DFT results

When bcc-W(110)/rs-TaN(111)/bcc-W(110) with an Ta-terminated, 7-atomic-layer TaN film (bottom-to-top order, 6:5:6 commensurate interface supercell (surface cells per layer), max. strain 1.3%, layer-to-layer twist of close-packed rows 19°, then 19°) is calculated with LAK + Landauer transport (remark: the same calculation in r2SCAN missed its lab check on sharp joins of pure metals; an idealized interface), the Sharvin-corrected specific resistance is 3.22 fΩ m², the average electron reflection coefficient is 69.9 % and the ballistic Landauer conductance per unit area is 0.2173 ×10¹⁵ S/m².

When the Σ5 (110)/(7-10)[001] asymmetric tilt grain boundary in fcc Ir is calculated with PBEsol + Landauer transport (remark: the same calculation in r2SCAN missed its lab check), the Sharvin-corrected specific resistance is 0.674 fΩ m², the average probability that an electron coming from the (110) grain is reflected is 57.7 %, the average probability that an electron coming from the (7-10) grain is reflected is 58.0 % and the ballistic Landauer conductance per unit area is 0.8591 ×10¹⁵ S/m².

We ran r2SCAN + Landauer transport on the Σ = 3 (55-4)_1/(-1-18)_2 asymmetrical [1-10] tilt boundary in b.c.c. niobium (remark: this method missed its lab check; may not be converged) and found that its Sharvin-corrected specific resistance is 0.475 fΩ m², its average probability that an electron coming from the (55-4) grain is reflected is 46.8 %, its average probability that an electron coming from the (-1-18) grain is reflected is 48.1 % and its ballistic Landauer conductance per unit area is 0.9995 ×10¹⁵ S/m².

When the bcc Mo(110) / 4 atomic planes of bcc Ta(110) / fcc Cu(111) junction (listed from the bottom up, matched at 7:7:9 surface cells, strained by up to 3.9%, each crystal's close-packed rows turned from the last one's by 0° then 6°) is calculated with PBEsol + Landauer transport (remark: the same calculation in r2SCAN missed its lab check on sharp joins of pure metals; an idealized interface), the Sharvin-corrected specific resistance is 2.05 fΩ m², the mean probability of electron backscattering into the lower Mo for incidence from that side is 71.0 %, the mean electron reflection probability for incidence from the upper Cu is 69.2 % and the ballistic Landauer conductance per unit area is 0.3426 ×10¹⁵ S/m².

When the 90.0° [110] (-1 1 0)/(0 0 -1) ATGB in RuAl (CsCl structure) is calculated with PBEsol + Landauer transport (remark: the same calculation in r2SCAN missed its lab check on pure metals' clean boundaries; without spin, though a magnetic state lies lower), the Sharvin-corrected specific resistance is 1.87 fΩ m², the average probability that an electron coming from the (-1 1 0) grain is reflected is 72.1 %, the average probability that an electron coming from the (0 0 -1) grain is reflected is 70.1 % and the ballistic Landauer conductance per unit area is 0.3802 ×10¹⁵ S/m².

We ran PBEsol + Landauer transport on the Σ13 (510)[001] symmetric tilt grain boundary in rock-salt TiN (remark: the same calculation in r2SCAN missed its lab check on pure metals' clean boundaries) and found that its Sharvin-corrected specific resistance is 1.97 fΩ m², its average electron reflection coefficient is 69.4 % and its ballistic Landauer conductance per unit area is 0.3519 ×10¹⁵ S/m².

We ran r2SCAN + Landauer transport on the Σ11 (441)/(-2-25)[1-10] asymmetric tilt grain boundary in CsCl-type RhAl (remark: this method missed its lab check on pure metals' clean boundaries; may not be converged) and found that its Sharvin-corrected specific resistance is 5.00 fΩ m², its average probability that an electron coming from the (441) grain is reflected is 67.5 %, its average probability that an electron coming from the (-2-25) grain is reflected is 68.5 % and its ballistic Landauer conductance per unit area is 0.1360 ×10¹⁵ S/m².

We ran PBEsol + Landauer transport on the C11b MoSi₂(110)/C11b MoSi₂(110) interface containing 2.8 × 10¹⁴ O atoms/cm² (stack order bottom → top, close-packed rows ∥) (remark: the same calculation in r2SCAN missed its lab check on sharp joins of pure metals; an idealized interface; sensitive to the cell, as the crystal has few channels) and found that its Sharvin-corrected specific resistance is 2.57 fΩ m², its average electron reflection coefficient is 23.7 % and its ballistic Landauer conductance per unit area is 0.09238 ×10¹⁵ S/m².

When the Σ75 (7-51)[11-2] symmetric tilt grain boundary in fcc Al is calculated with LAK + Landauer transport (remark: the same calculation in r2SCAN missed its lab check), the Sharvin-corrected specific resistance is 0.376 fΩ m², the average electron reflection coefficient is 33.7 % and the ballistic Landauer conductance per unit area is 0.8975 ×10¹⁵ S/m².

We ran r2SCAN + Landauer transport on the hcp Ru(0001)/3.5 S atoms per nm²/hcp Ru(0001) junction (stack order bottom → top, close-packed rows ∥) (remark: this method missed its lab check on sharp joins of pure metals; an idealized interface) and found that its Sharvin-corrected specific resistance is 0.379 fΩ m², its average electron reflection coefficient is 39.1 % and its ballistic Landauer conductance per unit area is 1.033 ×10¹⁵ S/m².

When a contact between two silicon-terminated (111) faces of fluorite-phase NiSi₂ with 8 oxygen atoms per square nanometer in between (bottom to top, close-packed rows parallel, leads twinned) is calculated with PBEsol + Landauer transport (remark: the same calculation in r2SCAN missed its lab check on sharp joins of pure metals; an idealized interface), the Sharvin-corrected specific resistance is 16.0 fΩ m², the average electron reflection coefficient is 90.7 % and the ballistic Landauer conductance per unit area is 0.05685 ×10¹⁵ S/m².

We ran PBEsol+SOC + Landauer transport on the fcc Cu(111) / CsCl-type OsSi(110) junction (listed from the bottom up, matched at 18:8 surface cells, strained by up to 1.5%, close-packed rows parallel) (remark: the same calculation in r2SCAN missed its lab check on sharp joins of pure metals; an idealized interface) and found that its Sharvin-corrected specific resistance is 6.49 fΩ m², its mean probability of electron backscattering into the lower Cu for incidence from that side is 89.4 %, its mean interface reflection probability for electrons from the upper OsSi is 64.5 % and its ballistic Landauer conductance per unit area is 0.1185 ×10¹⁵ S/m².

When the (20-23)[1-210] symmetric tilt grain boundary of hcp Ti is calculated with PBEsol + Landauer transport (remark: the same calculation in r2SCAN missed its lab check; its magnetic state is unsure), the Sharvin-corrected specific resistance is 1.69 fΩ m², the average electron reflection coefficient is 52.6 % and the ballistic Landauer conductance per unit area is 0.3117 ×10¹⁵ S/m².

We ran LAK + Landauer transport on Si substituting for Co at the asymmetric 61.9° grain boundary (1 -5 5)/(-7 -1 1) (Σ17) in fluorite CoSi2 (lowest arrangement found, 3.96 antisite atoms per nm²) (remark: the same calculation in r2SCAN missed its lab check on pure metals' clean boundaries; may not be converged) and found that its Sharvin-corrected specific resistance is 2.34 fΩ m², its average probability that an electron coming from the (1 -5 5) grain is reflected is 65.2 %, its average probability that an electron coming from the (-7 -1 1) grain is reflected is 64.7 % and its ballistic Landauer conductance per unit area is 0.2770 ×10¹⁵ S/m².

We ran r2SCAN + Landauer transport on the rock-salt TiN(001) / L12 Al3Sc(111) junction (bottom-up, matched 10:3 in-plane cells, ≤ 1.8% lattice strain, aligned close-packed directions) (remark: this method missed its lab check on sharp joins of pure metals; an idealized interface) and found that its Sharvin-corrected specific resistance is 2.80 fΩ m², its average electron backscattering probability at the interface for incidence from the lower TiN is 78.7 %, its mean interface reflection probability for electrons from the upper Al₃Sc is 55.5 % and its ballistic Landauer conductance per unit area is 0.2399 ×10¹⁵ S/m².

We ran r2SCAN + Landauer transport on the fcc Rh(111) / 4 atomic planes of rock-salt TiC(001) / fcc Rh(111) junction (listed from the bottom up, matched at 15:10:15 surface cells, strained by up to 1.4%, each crystal's close-packed rows turned from the last one's by 4° then 4°, the two leads twinned) (remark: this method missed its lab check on sharp joins of pure metals; an idealized interface; it has moments that may be an artifact) and found that its Sharvin-corrected specific resistance is 3.21 fΩ m², its average electron reflection coefficient is 87.7 % and its ballistic Landauer conductance per unit area is 0.2734 ×10¹⁵ S/m².

We ran PBEsol+SOC + Landauer transport on the W2N (fcc metal with ordered N in half of its octahedral holes)(001) / bcc W(110) junction (stacking from bottom to top, 3:8 coincidence cell, strain ≤ 2.3%, close-packed rows rotated by 8° from one crystal to the next) (remark: the same calculation in r2SCAN missed its lab check on sharp joins of pure metals; an idealized interface; may not be converged; a lower structure may exist) and found that its Sharvin-corrected specific resistance is 3.42 fΩ m², its average electron backscattering probability at the interface for incidence from the lower W₂N is 70.3 %, its mean electron reflection probability for incidence from the upper W is 73.0 % and its ballistic Landauer conductance per unit area is 0.2092 ×10¹⁵ S/m².

When fcc Ag(111) capped by fcc Rh(111) (stacking from bottom to top, 13:16 coincidence cell, strain ≤ 1.4%, close-packed rows rotated by 14° from one crystal to the next) is calculated with LAK + Landauer transport (remark: the same calculation in r2SCAN missed its lab check; an idealized interface), the Sharvin-corrected specific resistance is 0.566 fΩ m², the mean probability of electron backscattering into the lower Ag for incidence from that side is 15.7 %, the mean electron reflection probability for incidence from the upper Rh is 67.3 % and the ballistic Landauer conductance per unit area is 0.7331 ×10¹⁵ S/m².

When the Ta(110)/NiAl(110) interface (bcc Ta, CsCl-type NiAl) (listed from the bottom up, matched at 6:4 surface cells, each crystal's close-packed rows turned from the last one's by 16°) is calculated with r2SCAN + Landauer transport (remark: this method missed its lab check on sharp joins of pure metals; an idealized interface), the Sharvin-corrected specific resistance is 1.10 fΩ m², the mean probability of electron backscattering into the lower Ta for incidence from that side is 68.8 %, the mean interface reflection probability for electrons from the upper NiAl is 48.2 % and the ballistic Landauer conductance per unit area is 0.5326 ×10¹⁵ S/m².

We ran PBEsol+SOC + Landauer transport on the bcc W(110) / 3.5 C atoms per nm² / bcc W(110) junction (listed from the bottom up, close-packed rows parallel) (remark: the same calculation in r2SCAN missed its lab check on sharp joins of pure metals; an idealized interface) and found that its Sharvin-corrected specific resistance is 0.684 fΩ m², its average electron reflection coefficient is 33.8 % and its ballistic Landauer conductance per unit area is 0.4943 ×10¹⁵ S/m².

We ran r2SCAN + Landauer transport on the 24.7° [110] (-6 6 5)/(-7 7 1) ATGB in NiAl (CsCl structure) (remark: this method missed its lab check on pure metals' clean boundaries; a lower structure may exist; a form of nearly equal energy has another resistance) and found that its Sharvin-corrected specific resistance is 0.771 fΩ m², its average probability that an electron coming from the (-6 6 5) grain is reflected is 45.8 %, its average probability that an electron coming from the (-7 7 1) grain is reflected is 43.8 % and its ballistic Landauer conductance per unit area is 0.5809 ×10¹⁵ S/m².

We ran PBEsol + Landauer transport on the CsCl-type RuSi(110) / 4 atomic planes of hcp Ru(0001) / CsCl-type RuSi(110) junction (listed from the bottom up, matched at 8:15:8 surface cells, strained by up to 1.1%, close-packed rows parallel) (remark: the same calculation in r2SCAN missed its lab check on sharp joins of pure metals; an idealized interface) and found that its Sharvin-corrected specific resistance is 6.78 fΩ m², its average electron reflection coefficient is 74.9 % and its ballistic Landauer conductance per unit area is 0.1104 ×10¹⁵ S/m².

We ran LAK + Landauer transport on the fcc Cu(111) / 11 atomic planes of Ta-terminated WC-type TaN(0001) / fcc Cu(111) junction (stacking sequence from the bottom, 4:3:4 surface-cell match, coherency strain at most 0.4%, relative azimuthal rotation of close-packed rows between neighbours 30° then 30°, untwinned leads of identical orientation) (remark: the same calculation in r2SCAN missed its lab check on sharp joins of pure metals; an idealized interface; tunneling, so only an order of magnitude) and found that its Sharvin-corrected specific resistance is 2730 fΩ m², its average electron reflection coefficient is 100 % and its ballistic Landauer conductance per unit area is 0.0003668 ×10¹⁵ S/m².

We ran PBEsol + Landauer transport on the Σ11 (110) twist grain boundary in bcc Ta (remark: the same calculation in r2SCAN missed its lab check) and found that its Sharvin-corrected specific resistance is 0.568 fΩ m², its average electron reflection coefficient is 50.0 % and its ballistic Landauer conductance per unit area is 0.8793 ×10¹⁵ S/m².